Task: estimate the HSEsol result for ordered MoS1.5Te0.5 [P3m1, #156].
Answer: computed minimum vertical band gap 1.374 eV

Task: estimate the HSE06 result for a 2D sheet of WSSe.
Answer: computed minimum vertical band gap 2.338 eV

Task: estimate the PBE+D3(BJ) result for CsCl-type caesium auride [Pm-3m, #221] (at 8 GPa).
Answer: computed minimum vertical band gap 0.533 eV

Q: What does GW (G0W0@PBE) give for ordered Zn0.5Cd0.5SnO3 [R3, #146]?
A: The computed minimum vertical band gap is 2.667 eV.

Task: estimate the HSE06@PBE result for TaO2H [P42/mmc, #131] (at 4.5 GPa).
Answer: computed minimum vertical band gap 3.069 eV

Task: estimate the PBE0@PBE result for Mg3Hg3S4Se2 [Cm, #8].
Answer: computed minimum vertical band gap 2.111 eV

Q: What does PBEsol give for ordered Si0.5Ge0.5 [Imm2, #44]?
A: The computed minimum vertical band gap is 1.009 eV.

Task: estimate the HSE06@PBE result for ordered SrI0.25Cl1.75 [Pm, #6].
Answer: computed minimum vertical band gap 5.433 eV